Calculated properties

- clean Cu(111) surface versus an a-Al$_{2}$O$_{3}$ surface with 7.2 OH groups per nm², initial uptake of isopropoxodimethylaluminium after the inhibitor acetic acid (100 Pa; a layer with a one-molecule gap in each cell wherever it stays), partial pressure of the precursor: 10 Pa: transition-state theory on rev-vdW-DF2//r²SCAN+rVV10 (no better than guessing on published processes) (remark: this method missed its lab check on sticking probabilities; first steps on ideal surfaces, not a film's selectivity; one patch of a glass that a learned potential made; the slab has a lower form; this approach missed its lab check on selectivity; uptake on Al2O3 may be too low; uptake on Cu(111) may be too low) base-10 logarithm of the uptake rate on Cu(111) relative to Al$_{2}$O$_{3}$ at 150 °C 9.4, base-10 logarithm of the uptake rate on Cu(111) relative to Al$_{2}$O$_{3}$ at 250 °C 8.0